Within hybrid DFT (HSE06), In₂MoSbO₈ in Cmmm is found to have a calculated least direct gap of 2.85 eV.
Within hybrid DFT (HSE06), Eu2TeF2 in I4/mmm is found to have a calculated least direct gap of 2.35 eV.
Within hybrid DFT (HSE06), K2LiSrBr5 in Cmc21 is found to have a calculated least direct gap of 5.54 eV, a calculated band gap with spin-orbit coupling of 5.40 eV and a calculated least direct gap with spin-orbit coupling of 5.40 eV.
Within GW (G0W0@r²SCAN), GaAl₄P₅ in Imm2 is found to have a calculated least direct gap of 2.62 eV, a quasiparticle weight at valence top of 0.78, a quasiparticle weight at conduction bottom of 0.80, a calculated band gap with spin-orbit coupling of 2.56 eV and a calculated least direct gap with spin-orbit coupling of 2.62 eV.
BaAlCl5 in C2/c was studied in r²SCAN+rVV10, where its calculated least direct gap equals 5.29 eV.
Within hybrid DFT (HSE06), cubic KSbO₃ is found to have a calculated least direct gap of 3.88 eV, a calculated band gap with spin-orbit coupling of 3.88 eV and a calculated least direct gap with spin-orbit coupling of 3.88 eV.
Within DFT (r2SCAN), CeGdCu₂O₂S₂ in P4mm is found to have a calculated least direct gap of 0.28 eV.
Within GW (G0W0@r²SCAN), BiMgO₃ in P2₁/c is found to have a calculated least direct gap of 3.03 eV, a quasiparticle weight at valence top of 0.74, a quasiparticle weight at conduction bottom of 0.77, a calculated band gap with spin-orbit coupling of 2.50 eV and a calculated least direct gap with spin-orbit coupling of 2.94 eV.
BaAgBr₃ in C2/m was studied in hybrid DFT (HSE06), where its calculated least direct gap equals 4.07 eV and its calculated band gap with spin-orbit coupling equals 4.03 eV.
Be4B6O12S in I-43m was studied in hybrid DFT (HSE06), where its calculated least direct gap equals 9.09 eV and its calculated band gap with spin-orbit coupling equals 9.07 eV.
Ag₂CuBr₂Cl in Cmc2₁ was studied in hybrid DFT (HSE06), where its calculated least direct gap equals 1.99 eV and its calculated band gap with spin-orbit coupling equals 1.79 eV.
CdNiF4 in Cmmm was studied in hybrid DFT (HSE06), where its calculated least direct gap equals 4.80 eV.
Th₂Np₂N₇ in Fd-3m was studied in hybrid DFT (HSE06), where its calculated least direct gap equals 1.80 eV.
ZnSO₄ in Pmn2₁ was studied in hybrid DFT (HSE06), where its calculated least direct gap equals 6.38 eV and its calculated band gap with spin-orbit coupling equals 6.23 eV.
C14H16N2O3S in Pc was studied in hybrid DFT (HSE06), where its calculated least direct gap equals 3.22 eV and its calculated band gap with spin-orbit coupling equals 3.19 eV.
C₁₂H₈Cl₂CoN₄S₂ in P-1 was studied in hybrid DFT (HSE06), where its calculated least direct gap equals 2.82 eV.
ScSbO₄ in Cmmm was studied in hybrid DFT (HSE06), where its calculated least direct gap equals 3.46 eV, its calculated band gap with spin-orbit coupling equals 3.46 eV and its calculated least direct gap with spin-orbit coupling equals 3.46 eV.
Within hybrid DFT (HSE06), CaTmCuSe₃ in Cmcm (remark: 4f levels left out) is found to have a calculated least direct gap of 2.15 eV.
Within r²SCAN+rVV10, TlCu₂Br₃ in Cmcm is found to have a calculated least direct gap of 2.18 eV and a calculated band gap with spin-orbit coupling of 1.85 eV.
TlIn₂IO₈ in Cmmm was studied in hybrid DFT (HSE06), where its calculated least direct gap equals 1.87 eV, its calculated band gap with spin-orbit coupling equals 1.60 eV and its calculated least direct gap with spin-orbit coupling equals 1.88 eV.
Within hybrid DFT (HSE06), RbKTl₂O₂ in Cm is found to have a calculated least direct gap of 2.56 eV, a calculated band gap with spin-orbit coupling of 1.90 eV and a calculated least direct gap with spin-orbit coupling of 2.55 eV.
Within hybrid DFT (HSE06), K₃Pu₂VS₆ in C2/m is found to have a calculated least direct gap of 1.01 eV.
Ba₃CaBi₂O₉ in P-3m1 was studied in DFT (r2SCAN), where its calculated least direct gap equals 0.67 eV and its calculated band gap with spin-orbit coupling equals 0.54 eV.
Within hybrid DFT (HSE06), BaSn2Te3 in P-3m1 is found to have a calculated least direct gap of 1.12 eV, a calculated band gap with spin-orbit coupling of 0.93 eV and a calculated least direct gap with spin-orbit coupling of 0.93 eV.
CsTl₂Mn₃Cl₉ in R-3m was studied in r²SCAN+U+rVV10, where its calculated least direct gap equals 3.89 eV and its calculated band gap with spin-orbit coupling equals 3.54 eV.
Within hybrid DFT (HSE06), Li₄BiScO₆ in C2 is found to have a calculated least direct gap of 3.81 eV, a calculated band gap with spin-orbit coupling of 3.67 eV and a calculated least direct gap with spin-orbit coupling of 3.84 eV.
AgPdCl4 in P-1 was studied in hybrid DFT (HSE06), where its calculated least direct gap equals 1.35 eV.
Within hybrid DFT (HSE06), C₁₈H₁₆N₂O₆ in P-1 is found to have a calculated least direct gap of 3.27 eV and a calculated band gap with spin-orbit coupling of 3.27 eV.
Within hybrid DFT (HSE06), Ag₂GaSbTe₄ in Fmm2 is found to have a calculated least direct gap of 0.36 eV and a calculated band gap with spin-orbit coupling of 0.00 eV.
Sb₂O₅ in Pbam was studied in hybrid DFT (HSE06), where its calculated least direct gap equals 1.89 eV, its calculated band gap with spin-orbit coupling equals 1.15 eV and its calculated least direct gap with spin-orbit coupling equals 1.90 eV. Experiment gives Sb2O5 (phase not stated) a band gap of 3.0 eV (anodic passive film on the metal).
Y₂Pa₂Se₇ in Imm2 was studied in hybrid DFT (HSE06), where its calculated least direct gap equals 0.46 eV.
Within hybrid DFT (HSE06), Rb6ZnCl8 in R-3 is found to have a calculated least direct gap of 5.78 eV and a calculated band gap with spin-orbit coupling of 5.71 eV.